Simulation summary

Task: estimate the GGA-PBE result for the (100) facet of tetragonal In4GaAs2Bi3 (I-4m2) (6.9 Å thick film) (remark: doubtful).
Answer: average DOS within approximately ±0.2 eV of the Fermi level 0.147 states/eV per atom

Task: estimate the GGA-PBEsol result for the (001) facet of C49 zirconium disilicide (7.3 Å thick film) (remark: doubtful).
Answer: average DOS within approximately ±0.2 eV of the Fermi level 0.385 states/eV per atom